Simulation summary

rev-vdW-DF2 run on reaction N(CH3)2* + O* → CH3NCH2* + OH* on the Cu(111) surface (remark: this method missed its lab check) finished: activation barrier from the separately adsorbed reactants = 0.78 eV
rev-vdW-DF2 run on HF on Si/Ti-terminated Ti5Si3(0001) (remark: the program warned about an electronic state) finished: shortest bond from adsorbate F to surface Ti = 2.21 Å, F-H bond length within the adsorbate = 1.00 Å
HSE06 + Boltzmann transport with a constant mean free path run on CaPb (space group P4/mmm, No. 123), geometry optimized at the r²SCAN level (remark: the same calculation in r2SCAN missed its lab check; the lattice has imaginary phonons at 295 K in one or more functionals; the mean Hall coefficient's sign depends on the scattering that is assumed; so anisotropic that a polycrystal's value can lie far from the mean) finished: ordinary weak-field Hall coefficient at 295 K (negative if electron-like) (field along a) = 2.74 ×10⁻¹⁰ m³/C, ordinary weak-field Hall coefficient at 295 K (negative if electron-like) (field along c) = -0.858 ×10⁻¹⁰ m³/C, ordinary weak-field Hall coefficient at 295 K (negative if electron-like) (averaged over directions) = 1.54 ×10⁻¹⁰ m³/C
r²SCAN run on low-density amorphous InGaZnO4 (5.24 g/cm³), O atom (bonded to 2 Ga and 1 Zn at 1.83 to 2.03 Å), undefected host, quenched structure no. 4 (remark: such values missed their lab check; a learned potential made the glass; the sign means little, as η is near 1) finished: quadrupole coupling C_Q of ¹⁷O = -4.06 MHz, field-gradient asymmetry η = 0.93
r2SCAN+rVV10 run on 4H-SiC(0001) with 1 ML of OH atop the surface Si atoms, band of the O-H stretch of hydrogen-bonded OH bonded to Si (3 modes per cell) at the reacting site before the step O-H* + SiMe3(NMe2) → O-SiMe3* + HNMe2, cell covering 1.0 square nanometres (remark: an idealized termination) finished: harmonic wavenumber (intensity-weighted mean) = 3648 cm-1, harmonic wavenumber with D in place of H = 2655 cm-1
r2SCAN+rVV10//rev-vdW-DF2 run on reaction TaCp(CO)* → Ta(Cp)* + CO* on Si-terminated TaSi2(10-12) (remark: the same calculation in rev-vdW-DF2 missed its lab check; the surface itself rearranges) finished: activation barrier from the adsorbed reactant = 0.55 eV
ωB97M-V//r2SCAN+rVV10 run on MgO(s) (space group Fm-3m), etch reaction MgO(s) + 2 HCl(g) + NH3(g) → MgCl2(NH3)(g) + H2O(g) (remark: only r2SCAN+rVV10 has a lab check's verdict) finished: overall reaction energy per atom removed = 0.20 eV
r2SCAN with HSE06 band edges run on rhombohedral AlF3, interstitial Cr (Cr_i), best-case growth conditions for incorporation, μ_Cr = 0 eV with the elemental standard state as zero (remark: a lower state may be missing; the defect may not keep this charge in a larger cell; an unsure finite-size correction; not checked against measurements) finished: formation energy with Fermi level at valence band top (charge -3) = 37.63 eV
transition-state theory on optB88-vdW//r2SCAN+rVV10 run on pristine Pt(111), reaction SiMe3(NMe2) → SiMe3* + NMe2* (SiMe3(NMe2) = (dimethylamino)trimethylsilane), 10 Pa gas pressure, 1.07 nm² cell (remark: r2SCAN+rVV10 missed its lab check on sticking probabilities; its electronic state is in doubt; with estimated vibrations) finished: log10 of the rate constant of the reaction from the adsorbed state in s⁻¹ (250 °C) = 2.5
r2SCAN+rVV10 run on BF3 adsorbate on the (110) face of fluorinated rutile TiO2, 5.2 terminal F/nm² and 5.2 bridging F/nm², molecular adsorption, coverage 0.87 nm⁻² (remark: the surface is metastable, as it has a lower form) finished: shortest nonbonded distance from adsorbate B to surface F = 2.36 Å, largest change in B-F bond length on adsorption = 0.007 Å
r²SCAN run on (43-74) twin grain boundary in WC-structure TaN (remark: a lower structure may exist) finished: radius of the largest interstitial hole, to the nearest nucleus = 2.11 Å
PBEsol run on wurtzite AlN (space group P63mc, No. 186), substitutional Y impurity at the Al site (Y_Al), charge-neutral finished: on-site force constant of Y (softest direction) = 19.3 eV/Å², on-site force constant of Y (intermediate direction) = 23.8 eV/Å², on-site force constant of Y (stiffest direction) = 23.8 eV/Å²
optB88-vdW//rev-vdW-DF2 run on dissociation of adsorbed CH2CHCHCH2 into adsorbed CH2CHCCH2 and H on Rh(111) (remark: the same calculation in rev-vdW-DF2 missed its lab check) finished: activation barrier from the adsorbed reactant = 0.53 eV, energy of the transition state relative to the gas-phase reactant = -1.70 eV
PBEsol on HSE06 geometries run on wurtzite GaN (space group P63mc), F on N's site next to a vacancy of Ga, charge 0, spin 1/2, about C1 symmetry, nucleus: Ga with 4 N at 1.92 to 1.95 Å, 1.92 Å from the atom with the most spin finished: quadrupole coupling eQVzz/h of ⁶⁹Ga = -11.3 MHz, net spin on the atom (in its Voronoi cell) = -0.001 electrons
transition-state theory on rev-vdW-DF2//r2SCAN+rVV10 run on bare Si(001)-2×1 in a supercell containing four dimers, reaction PH3(g) → PH2* + H* (dissociative adsorption) at the two atoms of one dimer (bare Si and bare Si), cell cross-section 1.18 nm² parallel to the surface (remark: r2SCAN+rVV10 missed its lab check on barriers) finished: log10 of the rate constant of crossing the barrier in s⁻¹ (from the adsorbed state, 1000 °C) = 10.2
HSE06 on r2SCAN+rVV10 geometries run on P42/nmc tetragonal ZrO2, Ca on 3.12% of cation sites, compensating O vacancies on 1.56% of O sites, coherent with the (111) plane of the polar phase at -2% biaxial strain, in its own most stable orientation, one SQS supercell (Zr31CaO63) (remark: the same calculation in r2SCAN+rVV10 missed its lab check) finished: energy relative to the polar Pca21 film = -2.9 meV per formula unit